Computed values

r²SCAN+U gives Zn3FeO4 (zinc iron oxide) [Pmn21, no. 31] a K0 of 145 GPa. r2SCAN gives the (1 1 0) facet of Al2BeGeN4 [I-42m, no. 121] a γ_surf of 2.41 J/m^2. G0W0 from r²SCAN (with r²SCAN's spin-orbit coupling added) predicts that CrTa2Re2O15 (chromium tantalum rhenium oxide) [P-1, no. 2] has a computed lowest direct G₀W₀ quasiparticle gap including SOC of 2.60 eV and a computed Eg,dir − Eg (G0W0+SOC) of 0.04 eV. r2SCAN predicts that the (1 1 0) facet of Zn15Hf16RuO48 (zinc hafnium ruthenium oxide) [P1, no. 1] has a γ_surf of 1.46 J/m^2. r²SCAN+rVV10 predicts that NaTeOF5 [P1] has a G-modulus of 12 GPa and a Young's modulus E of 29 GPa. HSE06 gives AgGePH3Br3 [R3m, no. 160] a heat of formation of -0.37 eV per atom. r²SCAN+rVV10 predicts that Al4Cr5Se12 (aluminum chromium selenide) [P2/m, no. 10] has an exfoliation energy of 15.9 meV Å⁻². r2SCAN gives the Ti-Mn-Al compound TiMnAl [Cmcm, no. 63] a G-modulus of 78 GPa and a Young's modulus E of 180 GPa. derived from HSE06, and from the study of doping limits (r²SCAN+rVV10, against HSE06's band edges) gives Mg2GeSe4 [I-4, no. 82] a separation of the n-type and p-type Fermi-level pinning energies of 1.60 eV. RPBE gives the (0 0 1) facet of Ba-Ca-Zn compound BaCaZn [P4/nmm, no. 129] a RPBE molecular adsorption energy of N2 of -0.40 eV. r2SCAN gives the Sm-Ni-Bi compound Sm5NiBi2 [I4/mcm, no. 140] (remark: 4f moments left out; the magnetic order is undecided) a magnetic moment per atom of 0.14 μB per atom. r²SCAN+rVV10 gives CaHg2ZnTe4 [I-42m] a computed energy gap of 0.69 eV. the study of a defect (r²SCAN+rVV10, against HSE06's band edges) gives a H interstitial in Al3GaSb3As [Pmn21, no. 31] a formation energy of the defect with the Fermi level at mid-gap, under growth conditions that favour it of 1.51 eV. rev-vdW-DF2 gives ZrSe5 (zirconium selenide) [Cmcm, no. 63] an elongation of the equilibrium crystal habit of 1.44, an ECS flatness of 3.18, an area fraction of the dominant facet family in the Wulff shape of 55 %, an area-weighted mean surface energy from the Wulff construction of 0.29 J/m^2, a 5 nm particle formation energy of -0.626 eV per atom and a sphericity of the equilibrium crystal shape of 0.70. r²SCAN+rVV10 predicts that Ca3Pb2SnTe6 (calcium lead tin telluride) [C2/m, no. 12] has a heat of formation of -1.14 eV per atom. r2SCAN gives Ti13B12 [Cmmm] a heat of formation of -0.75 eV per atom. r2SCAN predicts that CuLiSi2B12 [C2/m, no. 12] has a cell volume per atom of 8.8 Å^3/atom. r²SCAN+rVV10 gives 2H-niobium disulphide a heat of formation of -1.23 eV per atom. In experiments on NbS2 (phase not stated), the formation enthalpy is -356 kJ/mol (298.15 K). r2SCAN predicts that the (1 1 1) facet of Ta-Nb compound TaNb [Cmmm, no. 65] has a γ_surf of 2.38 J/m^2. r2SCAN predicts that the Li-Zr-Pd compound LiZr2Pd2 [I4/mmm, no. 139] has a cell volume per atom of 17.5 Å^3/atom. r²SCAN+rVV10 predicts that (H3O)NO3 (hydronium nitrate) [R3, no. 146] has a K0 of 18 GPa. r²SCAN+U predicts that K18Ni10Sn11O40 [P1] has a K0 of 100 GPa. r²SCAN+U+rVV10 gives the (21-30) surface of CuSiO3 [P-62m] a γ_surf of 0.28 J/m^2. r2SCAN gives Ba2TiTaO6 [Fm-3m] a cell volume per atom of 13.3 Å^3/atom.